Computed values

hybrid DFT (HSE06) gives the sodium copper nitride Na5CuN2 (space group I4/mmm) (remark: doubtful: it includes the strain energy of another functional's geometry) an enthalpy of mixing ΔH_mix from the Pm-3m end members Cu3N and Na3N of -95.08 meV per atom.
hybrid DFT (HSE06) gives wurtzite cadmium monosulfide a calculated bandgap energy of 2.19 eV. In the lab, it shows a band gap of 2.4 eV (295 K).
r2SCAN+rVV10 predicts that the (110) surface of Ni5Cu (space group P4/mmm) (5.2 Å film) has a N(E) within ~0.2 eV of EF of 1.198 states/eV per atom, a spin polarization near the Fermi level of -76.35 % and a largest atomic spin magnetic moment of 0.901 μB.
DFT-PBEsol gives the (100) surface of PdZn3 (space group I4/mmm) (5.7 Å film) a mean nearest-neighbor separation of 2.624 angstrom, a slab thickness between the outermost nuclei of 4.056 angstrom and a minimum interatomic distance of 2.550 angstrom.
DFT (r2SCAN) predicts that CoSb2O3Br2 (space group P-1) (remark: not the ground state) has a largest atomic spin magnetic moment of 2.569 μB.
r2SCAN+SOC predicts that intermetallic Mg2Hf2Ti (space group I4/mmm) has a N(E) within ~0.4 eV of EF of 0.720 states/eV per atom.
HSE12 predicts that the silver lead oxide Ag5Pb2O6 (space group P-31m) has a N(E) within ~0.4 eV of EF of 0.077 states/eV per atom.
r2SCAN+SOC gives gallium at the boron position (GaB) in yttrium rhodium boride YRh3B2 (space group P6/mmm) (1 of 12 replaced) a N(E) within ~0.4 eV of EF of 0.356 states/eV per atom.
DFT (r2SCAN) predicts that the (001) facet of intermetallic Mg5Rh4Ga2 (space group P-1) (14.9 Å thin film) has a N(E) within ~0.2 eV of EF of 0.339 states/eV per atom.
hybrid DFT (HSE06) gives the (110) facet of ordered GaP0.5Sb0.5 (space group I-42d) (8.2 Å thin film) an electron affinity (EA) of 3.82 eV.
PBEsol+SOC predicts that GaAl2BAs4 (space group R3m) has a calculated E_gap (HOMO-LUMO) of 0.117 eV.
DFT (LDA) gives hafnium at the niobium position (HfNb) in strontium niobium nitride Sr2NbN3 (space group C2/c) (1 of 4 replaced) a M_tot per cell of 1.001 μB and a largest atomic spin magnetic moment of 0.297 μB.